Within r2SCAN meta-GGA, monoclinic InAlSe3 (Cm) is found to have a mass density of 5.120 g/cc, an average nearest-neighbor distance of 2.516 Å, a lattice parameter a of 16.71 Å, a unit-cell edge length b of 3.937 Å, a length of lattice vector c of 7.603 Å and a ∠(a, c) of the conventional cell of 100.9 °.
Within DFT (PBEsol), Zr5TiN6 (Pmmm) (-2% biaxial strain in the (001) plane) is found to have a DOS within ~0.4 eV of E_F of 0.333 states/eV per atom, a strain energy per atom of 16.36 meV atom⁻¹ and a mean in-plane stress (negative in compression) of -11.79 GPa.
tetragonal Zn2TiMnO6 (P4/mmm) was studied in DFT (PBE), where its formation energy equals -1.50 eV/atom.
Within DFT (PBEsol), tetragonal NaBiZr2O6 (P4mm) is found to have an average electron effective mass of 0.91 mₑ.
Within r2SCAN meta-GGA, orthorhombic CaSn (Cmcm) (constrained to the CaAg lattice) is found to have a DOS within ~0.2 eV of E_F of 0.558 states/eV per atom.
orthorhombic PdZnAl6 (Pmmm) ([100] axis strained uniaxially by -1%) was studied in DFT (PBEsol), where its DOS within ~0.2 eV of E_F equals 0.338 states/eV per atom, its strain energy per atom equals 0.367 meV atom⁻¹ and its uniaxial tensile stress (negative in compression) equals -0.602 GPa.
monoclinic LiMn2O3 (C2/c) (under biaxial strain of +1% in the (100) plane) was studied in DFT (PBEsol) (remark: not the ground state), where its longest Li bond length in the first coordination shell equals 2.158 Å and its out-of-plane strain normal to (100) equals -0.966 %.
Within rev-vdW-DF2, CuBiH4 (Cmmm) is found to have a mass density of 6.733 g/cc, an average nearest-neighbor distance of 1.781 Å, a lattice parameter a of 6.365 Å, a unit-cell edge length b of 7.041 Å, a length of lattice vector c of 3.044 Å and a mean Bi-site bond distance (CN = 2) of 2.170 Å.
YAgSb2 (P4/nmm) was studied in r2SCAN meta-GGA, where its calculated band gap E_g equals 0.00 eV.
AlN (Fm-3m) (+2% uniaxial strain along [111]) was studied in GW (G0W0@PBE), where its calculated band gap E_g equals 5.59 eV. Measurements on unstrained AlN (wurtzite, P63mc) find a band gap of 6.2 eV (300 K, direct).
Within DFT (PBE), Ba2BiTaO6 (R-3) (-2% biaxial strain in the (0001) plane) is found to have an average electron effective mass of 0.50 mₑ.
Within Stillinger-Weber (force field), tetragonal ordered CdSe0.5Te0.5 (P-4m2) is found to have an isotropic shear modulus μ (Hill approximation) of 24.34 GPa, a Young's modulus E in the Hill approximation of 62.36 GPa, an elastic stiffness constant C11 of 80.80 GPa, an elastic stiffness constant C12 of 25.85 GPa, an elastic stiffness constant C13 of 34.90 GPa and an elastic stiffness constant C33 of 73.94 GPa.